Computed values

Compound, Space group, Case, Functional, Remark, Result
gas-phase dissociative attachment (e + IrCl₂(NH₂) → NH₂ + IrCl₂⁻), -, -, r2SCAN-D4//ωB97X-D3(BJ), not checked against measurements, thermochemical threshold at 0 K -0.20 eV
gas-phase reaction Rh(EtCp)(chd) → Rh(EtCp) + chd, -, "chd: 1,3-cyclohexadiene", a collision-limit estimate on CCSD(T)//PBE0-D3(BJ) with Lindemann falloff, not checked against measurements; the products need a change of spin, decadic logarithm of the maximum rate coefficient in s⁻¹ at 300 °C in 100 Pa of N₂ -11.8
bare Au(111) substrate, -, "ordered monolayer of the thiol C4H10S (R-SH → RS* + ½ H2, R = butyl), 3.92 molecules per square nanometre, with 2 in the computational cell", r2SCAN+rVV10 on rev-vdW-DF2 geometries, not checked against measurements; without the metal adatoms that real thiolates bind; without the herringbone reconstruction, grafting energy per molecule from the vapour onto the ungrafted surface (favourable when negative) -0.90 eV
cyclo-CH₂CH₂CH₂CH₂CH₂CH₂CH₂CH_ads at the Rh(111) surface, -, -, RPBE//rev-vdW-DF2, the same calculation in rev-vdW-DF2 missed its lab check, formation energy ΔEf with respect to gaseous CH₄ and H₂ 8.24 eV
amorphous Al₂O₃ with 7.2 OH per 100 Å² of surface, -, "reaction O-H* + Mo(NtBu)2(NMe2)2 → O-Mo(NtBu)2(NMe2)* + HNMe2 (Mo(NtBu)2(NMe2)2 = bis(tert-butylimido)bis(dimethylamido)molybdenum) at a full inhibitor layer of butylphosphonic acid (bound by BuPO3H2 + OH* → PC4H10O3* + H2O; 5.4 per nm²), less one molecule per cell,, 1.11 nm² supercell, gas pressure 10 Pa", transition-state theory on ωB97M-V//r2SCAN+rVV10, "not checked against measurements; crowded by its periodic images; from a constrained structure, not a true saddle; one patch of a glass that a learned potential made; the reference layer relaxed to a lower form; the slab has a lower form; with estimated vibrations", "log k (base 10, k in s⁻¹) for the surface reaction from the adsorbed state at 250 °C -67.8"
polar Pca2₁ phase of Hf₀.₅Zr₀.₅O₂ with 6.25 cat.% C, -, "no applied stress, one quasirandom Hf₁₅Zr₁₅C₂O₆₄ supercell, single-domain homogeneous reversal, Pbcm-mediated, O crossing from one side of the cation planes to the other", GGA-PBEsol, the same calculation in r2SCAN+rVV10 missed its lab check; real films switch at far lower fields, "intrinsic Ec from the steepest slope of the path (forward) 30.1 MV/cm; intrinsic coercive field from the maximum slope of the switching path, backward 49.1 MV/cm"
amorphous Ga-Zn oxide (Ga:Zn = 1:2), -, "O atom (neighbours Ga at 1.82 Å (which has 4 O), Zn at 1.92 Å (4 O), Zn at 1.93 Å (4 O); 2.99 Å from the defect) at an O vacancy (charge 0; the missing O was bonded to 4 Zn; nearest metals Zn at 1.5 Å, Zn at 1.5 Å, Zn at 1.8 Å, Ga at 2.9 Å and Zn at 3.0 Å)", HSE06 on r2SCAN geometries, such values missed their lab check; a learned potential made the glass, nuclear quadrupole coupling constant C_Q of ¹⁷O 4.47 MHz; electric-field-gradient (EFG) asymmetry η 0.74
WOF₄ on the (110) surface of tungsten, -, -, detailed balance with unit sticking on r2SCAN+rVV10//rev-vdW-DF2, the same calculation in rev-vdW-DF2 missed its lab check on binding energies, log10(k_des/s⁻¹) at 200 °C -18.1; log10(k_des/s⁻¹) at 300 °C -12.0; log10(k_des/s⁻¹) at 400 °C -7.7
bare TiN(100) slab, -, "reaction MoCp2H2 → MoH2(C5H5)* + C5H5* (MoCp2H2 = bis(cyclopentadienyl)dihydridomolybdenum), lateral cell area: 1.16 nm²", optB88-vdW//r2SCAN+rVV10, not checked against measurements, "ΔE, separated reactants → adsorbed products -2.20 eV"
gas-phase dissociative ionization e⁻ + CuF(dmap) → CuF⁺ + dmap + 2 e⁻, -, dmap: 1-dimethylamino-2-propoxo, B2GP-PLYP-D3(BJ)//ωB97X-D3(BJ), not checked against measurements, thermochemical threshold at 0 K 14.04 eV
the gas-phase reaction BCl2(SMe) → BCl2 + SMe, -, -, a collision-limit estimate on CCSD(T)//PBE0-D3(BJ), not checked against measurements, upper-limit estimate of log10(k∞ / s⁻¹) at T = 200 °C -28.5; upper-limit estimate of log10(k∞ / s⁻¹) at T = 300 °C -20.3; upper-limit estimate of log10(k∞ / s⁻¹) at T = 400 °C -14.5
amorphous InGaZnO4 (cooled at 3 K/ps), -, "O atom (bonded to 2 In and 2 Zn; 3.93 Å from the defect) at interstitial H (charge -1; as a hydroxyl; nearest metals Ga at 2.4 Å, In at 2.5 Å, In at 2.8 Å, In at 3.2 Å and Zn at 3.3 Å)", r²SCAN, "not checked against measurements; a learned potential made the glass; it may ionize in a larger cell; metals trap two of the electrons, and in HSE06 such forms are almost never as stable as charge +1; includes a lasting rearrangement of the glass; without the cell's charged background, about 0.2 eV higher per unit of positive charge; with the core hole its sign may differ", "ΔEB(O 1s, initial state) with respect to the pristine-film O average 0.22 eV; initial-state contribution to the O 1s binding energy shift, referenced to the same atom with no defect present -0.11 eV"
amorphous 4:2:3 indium-gallium-zinc oxide, -, "Zn atom (bonded to 3 O; to 4 O without the defect; 2.50 Å from the defect) at interstitial H (charge -1; as a hydroxyl; nearest metals Ga at 2.3 Å, Zn at 2.5 Å, Zn at 2.5 Å, Zn at 2.5 Å and Ga at 2.6 Å)", r²SCAN, "not checked against measurements; a learned potential made the glass; it may ionize in a larger cell; metals trap two of the electrons, and in HSE06 such forms are almost never as stable as charge +1; without the cell's charged background, about 0.2 eV higher per unit of positive charge; with the core hole its sign may differ", "ΔEB(Zn 1s, initial state) with respect to the pristine-film Zn average 0.43 eV; initial-state contribution to the Zn 1s binding energy shift, referenced to the same atom with no defect present 0.48 eV"
"(111) facet of MgO, hydroxylated to 13.1 bridging OH per nm²", -, "Mg atom (in C5H5Mg; bonded to 5 C, and to 3 O of the surface) of the adsorbed product of the step O-H* + MgCp2 → O-Mg(C5H5)* + CpH, surface concentration Γ = 1.09 nm⁻²", r2SCAN ΔSCF on r2SCAN+rVV10 geometries, "its lab check passed, but had no case like this; its calibration, in a metal, may not carry over; the product may have lower forms", "EB(Mg 2p3/2) (adsorbate-free surface E_vac = 0, calibrated to one experimental line) 52.72 eV"
rutile-phase TiO₂ containing 1 Y and 1 V in place of Ti atoms per 8 formula units, -, "lowest-energy config. found, stress = 0, SG Cm, ideal rutile axes, a ≤ b", LDA, not checked against measurements; functionals give different forms of the rutile cell; undoped rutile TiO2 comes out much too soft; includes local shifts around the defects, polar displacement parallel to a averaged over titanium sites 0.001 Å; average polar displacement of Ti along b 0.001 Å; average polar displacement of Ti along c 0.008 Å
bixbyite In₂O₃, "Ia3̄, no. 206", "barium-for-indium substitution, Wyckoff 8a site, 6-fold coordinated by O, mean neighbour distance 2.18 Å", DD-RSH-CAM, a lower state may be missing; a charge may not be stable; this method missed its lab check on levels, zero-phonon line (ZPL) for electron capture at q = 0 1.92 eV; E_rel (e⁻ capture at q = 0) 1.35 eV; average phonon energy ⟨ħω⟩ for electron trapping at a defect of charge 0 44 meV; lower bound on the electron–phonon coupling strength (Huang–Rhys S) for electron capture at defect charge 0 30.6; classical activation energy for non-radiative electron capture by a centre of charge 0 0.06 eV
gas-phase reaction HfCl4 + SiH3OSiOSiH3 → Hf(SiCl(OSiH3)2)Cl3, -, "second reactant: a molecular model of a twofold Si, which is a silylene; surface modeled: silica", ωB97M-V//ωB97X-D3(BJ), not checked against measurements, "TS enthalpy at 298 K relative to separated reactants (singlet pathway, step 2 of 2) -30.2 kJ/mol"
B- and P-doped silica glass with B:P:Si = 3:2:14 (simulated as Si₂₈B₆P₄O₇₅), -, "reaction Si-O + NH3 → Si-NH2 + H-O of one molecule with one Si-O bond, a single typical 1.61 Å bond between the attacked Si (bound to 4 O) and the leaving O (bound to 2 Si, bond angle 139°)", PBE0-D3(BJ) on r2SCAN+rVV10 geometries, the glass is a bond-switching model, calculated Γ-point band gap of the cell before the molecule is introduced 7.81 eV; calculated reactant-state energy gap of the cell at the Gamma point (molecule alongside) 6.48 eV; calculated Γ-point electronic gap of the cell in the reaction's final state 7.68 eV
AlH(CH₃)₂ adsorbed on the Al/Ni-terminated (110) surface of NiAl precovered with Al at 12.8 nm⁻², -, simulation cell of 0.94 nm² in the surface plane, rev-vdW-DF2, this method missed its lab check on clean surfaces, "Ead (negative = bound) -1.38 eV; change in adsorbate binding energy from the clean surface (positive = weakened, negative = strengthened) 0.40 eV"
ZrO₂ in the polar orthorhombic Pca2_1 structure with Sc replacing 6.25% of the cations and O vacancies on 1.56% (compensating) and 3.12% (uncompensated) of the O sites, -, "no applied stress, one SQS realization with cell contents Zr₃₀Sc₂O₆₁", r2SCAN+rVV10, -, unit-cell volume per cation site 33.77 Å³; mean polar displacement of the anions from their fluorite sites 0.276 Å
the gas-phase dissociation MoCl(NCMe)2 → MoCl(NCMe) + MeCN, -, NCMe: acetonitrile, PBE0-D3(BJ)//ωB97X-D3(BJ), not checked against measurements; a ground state's spin is unsure, ΔE_diss(0 K) 0.33 eV
wurtzite GaN, "P6₃mc, no. 186", "lithium-for-gallium substitution, charge 0, spin 1, about Cs symmetry, nucleus: Ga with 4 N at 1.94 to 1.95 Å, 3.54 Å from the atom with the most spin", HSE, -, CQ(⁶⁹Ga) -1.83 MHz; EFG asymmetry (Vxx − Vyy)/Vzz 0.80; integrated spin magnetization in the atom's Voronoi volume -0.002 electrons; site-projected net spin of s character (PAW sphere) -0.001 electrons; site-projected net spin of p character (PAW sphere) -0.001 electrons; Nd↑ − Nd↓ in the atom's PAW sphere 0.001 electrons
hydrogen-passivated Si(100)-2×1 surface with a single H on every dimer atom, -, "surface Si atom (bonded to 3 Si, and to S of the adsorbate; 2.8 Å below the adsorbate-free surface's top heavy atom; one of 2 alike) beside reacted SF4 (split into F2S (on Si) and 2 × F (on Si)), surface concentration Γ = 0.85 nm⁻²", r2SCAN on r2SCAN+rVV10 geometries, other products may be lower, Si Bader charge (ground state) 0.28 e; q_Bader(Si) with the core hole (hole charge included) -0.89 e; spread of the Si 2p3/2 initial-state shifts across like atoms (highest minus lowest) 0.12 eV
reaction N(CH3)2* → CH3NCH2* + H* on Si-terminated ZrSi2(021) (axes c < a < b), -, -, rev-vdW-DF2, -, "C–H distance in the transition state, breaking bond 1.78 Å; magnitude of the imaginary vibrational wavenumber at the saddle point, slab kept rigid 297 cm^-1; net adsorbate charge at the transition state from Bader analysis -1.36 e; ZPE difference between transition state and initial state -0.20 eV"
pristine rutile TiO₂(110), -, surface Ti atom (bonded to 6 O; 1.1 Å below the surface's top heavy atom; one of 6 alike), PBEsol ΔSCF on r2SCAN+rVV10 geometries, "its calibration, in a metal, may not carry over; less sure for a transition metal in a compound", "Ti 2p3/2 ionization potential (IP, relative to vacuum, aligned to one experimental line) 462.82 eV"
perovskite-phase SrTiO₃ with Ba occupying 1 of the Sr sites in 4 formula units, -, "(110) film clamped to the lattice of SrRuO3, space group Pmm2, pseudocubic axes a ≤ b, single domain at 0 K and fixed strain", LDA, "the same calculation in r2SCAN+rVV10 missed its lab check; functionals give different space groups; for one orientation of the dopants; seems to include a switch that may be irreversible; the cell is polar, so this may be a frozen ferroelectric's response; r2SCAN+rVV10 missed a lab check of how strain shifts anatase's soft mode; omits the quantum motion that keeps real SrTiO3 non-polar", "induced out-of-plane polarisation at a field of 1 MV/cm, in the softer sense 38.70 μC cm⁻²; dielectric energy storage density under 1 MV/cm perpendicular to the film for the softer field sign 4.99 J/cm³"
"bond-cleaving attack of water, assisted by H₃PO₄, on the Si–O bond of the SiON cluster model SiF₃-OSi(NH₂)₃ in the aqueous phase", -, "3 additional explicit H₂O, etchant at 1 mol L⁻¹, associative reaction path", r2SCAN-D4/SMD//B3LYP-D4, this method missed its lab check, Gibbs energy change ΔG for forming the prereaction complex from the separated reactants at 25 °C -1.6 kJ/mol; Gibbs free energy of the first intermediate (adduct) relative to the separated reactants at 25 °C -19.3 kJ/mol; Gibbs energy of the Si–O bond-forming transition state (TS2) at 25 °C measured from the reactants at infinite separation -3.3 kJ/mol; free energy of intermediate 2 (an adduct) with respect to the isolated reactants at 25 °C -33.1 kJ/mol; Int3 adduct free energy vs. free reactants (25 °C) -34.1 kJ/mol; ΔG of adduct intermediate IM4 with respect to the separate reactants at 25 °C -14.4 kJ/mol
monoclinic HfO₂, "P2₁/c, no. 14", "oxygen vacancy neighboring a niobium-for-hafnium substitution, O site with 3 Hf ligands, mean bond length 2.08 Å, net spin moment 1 μB when the charge is +2 and 0 μB when it is +1", HISS, a lower electronic state was found; the host also self-traps holes; such values missed their lab check, photoluminescence linewidth at 0 K for recombination of a valence-band hole with the defect in charge state +1 0.48 eV
surface decomposition of CH₃CH* to CH₂CH* + H* on the Si termination of tetragonal-phase WSi₂(112), -, -, r2SCAN+rVV10//rev-vdW-DF2, the same calculation in rev-vdW-DF2 missed its lab check; the surface itself rearranges, activation energy from the adsorbed reactant 1.15 eV
amorphous 3:2:1 indium-gallium-zinc oxide, -, "O atom (bonded to 2 In, 1 Ga and 1 Zn; 2.73 Å from the defect) at interstitial H (charge -1; as H on metal; nearest metals In at 1.7 Å, Zn at 2.8 Å, In at 3.1 Å, Ga at 3.2 Å and Ga at 3.2 Å)", HSE06 on r2SCAN geometries, such values missed their lab check; a learned potential made the glass; usually not the lowest form at this charge, nuclear quadrupole coupling constant C_Q of ¹⁷O -3.45 MHz
"SiO₂ (amorphous, surface OH: 4.1 nm⁻²)", -, "band of the antisymmetric Si-C stretch of CH3 bonded to Si (mixed with the skeletal bend at Si bonded to two C, Cl and O; rock of CH3 bonded to Si; one mode per cell) at the reacting site after the step O-H* + SiMe3Cl → O-SiMe2Cl* + CH4, lateral cell size 1.5 nm²", rev-vdW-DF2, "such values missed their lab check in r2SCAN+rVV10; one small patch, and a learned potential made the glass; the product may have lower forms", band position (harmonic approximation) 795 cm^-1
clean copper (111) surface, -, "Hf(NO3)4 adsorbed on a full inhibitor layer of aniline (bound by aniline → C6H6N* + ½ H2; 5.4 per nm²), 1.48 nm² supercell, gas pressure 10 Pa", transition-state theory on optB88-vdW//r2SCAN+rVV10, not checked against measurements; with estimated vibrations, "log10 of the equilibrium fractional coverage by the intact molecule at 250 °C, ignoring reactions -8.3"